First-principles data

Crystal; System; Functional; Remark; Result
CH3C(O)O* + O* → CH2C(O)O* + OH* step on the (0001) surface of Ru; -; RPBE//rev-vdW-DF2; not checked against measurements; reaction energy (each species adsorbed separately) 1.13 eV
Si(100)-(2×1) surface with one OH and one H per dimer and all OH groups aligned on one side of the row; reaction O-H* + HfCl4 → O-HfCl3* + HCl, cell footprint 1.18 nm²; rev-vdW-DF2//r2SCAN+rVV10; not checked against measurements; "reaction energy (from the separated reactants to the adsorbed products) -0.57 eV; reaction energy (from the separated reactants to the separated products) -0.44 eV; desorption energy of the gaseous product 0.13 eV"
the reaction AlH(CH3)Cl* → AlHCl* + CH3* on Al/Sc-terminated Al3Sc(111); -; rev-vdW-DF2; this method puts whole depositions too far uphill; reaction energy (each species adsorbed separately) 0.09 eV
CH3CCH* dissociation to CH2CCH* + H* at the (321) surface of molybdenum; -; r2SCAN+rVV10//rev-vdW-DF2; not checked against measurements; reaction energy (each species adsorbed separately) -0.25 eV
Pt(CH3)2(ads) → Pt(CH3)(ads) + CH3(ads) on PtSi(011) with Si termination, axes b < a < c; -; RPBE//rev-vdW-DF2; "this method puts whole depositions too far uphill; a pose with a barely broken bond is lower"; reaction energy (each species adsorbed separately) -0.94 eV
hydroxylated ZrO2 (monoclinic) (-111), 4.5 bridging OH/nm^2; "reaction O-H* + O-Hf(NMe2)3* → (O)2Hf(NMe2)2* + HNMe2 (later ligand exchange; following O-H* + Hf(NMe2)4 → O-Hf(NMe2)3* + HNMe2; the grafted Hf is bonded to two O of the surface), cell cross-section 1.33 nm² parallel to the surface"; r2SCAN+rVV10; "not checked against measurements; may be largely strain"; "reaction energy (to the separated products) 1.23 eV; reaction energy (to the adsorbed products, before desorption) 0.18 eV; desorption energy of the gaseous product 1.05 eV"
AlH2Cl* → AlH2* + Cl* on the Al-terminated Al3Ti(110) surface; -; r2SCAN+rVV10//rev-vdW-DF2; this method puts whole depositions too far uphill; reaction energy (each species adsorbed separately) 0.37 eV
elementary step AlF2I* → AlF2* + I* at the Al/Ni-terminated (110) surface of NiAl; -; RPBE//rev-vdW-DF2; "this method puts whole depositions too far uphill; a bond is so stretched that an adsorbate may be little more than its pieces"; reaction energy (each species adsorbed separately) -0.12 eV
amorphous SiO2 with 4.1 OH per nm²; "reaction toluidine → C7H8N* + H* (by N-H scission, opening one of the surface's Si-O bonds; toluidine = p-toluidine), 1.45 nm² cell"; HSE06-D3(BJ)//r2SCAN+rVV10; "not checked against measurements; one patch of a glass that a learned potential made; the slab has a lower form"; reaction energy (from the separated reactants to the adsorbed products) -0.37 eV
reaction TiCpCl* → Ti(Cp)* + Cl* on Si-terminated C54-TiSi2(111); -; rev-vdW-DF2; this method puts whole depositions too far uphill; reaction energy (each species adsorbed separately) -0.13 eV
otherwise clean Si0.25Ge0.75(001)-2×1 with its in-plane lattice constant fixed to that of Si (strain −3.0%); reaction Cl* + H* → HCl(g) (recombinative desorption) at neighbouring atoms of two dimers in one row (Si-Cl and Si-H), cell cross-section 2.36 nm² parallel to the surface; r2SCAN+rVV10; "not checked against measurements; a state with two lone dangling bonds may have a lower, spin-polarized form; one random arrangement of the alloy"; "reaction energy (to the separated products) 2.65 eV; reaction energy (to the adsorbed products, before desorption) 2.25 eV; desorption energy of the gaseous product 0.39 eV"
surface reaction Al(CH3CH(CH2)CH3)(Me-amd)(ads) → Al(Me-amd)(ads) + CH3CH(CH2)CH3(ads) on IrAl(110) (Al/Ir termination); Me-amd: N,N'-dimethylacetamidinate; RPBE//rev-vdW-DF2; this method puts whole depositions too far uphill; reaction energy (each species adsorbed separately) -0.62 eV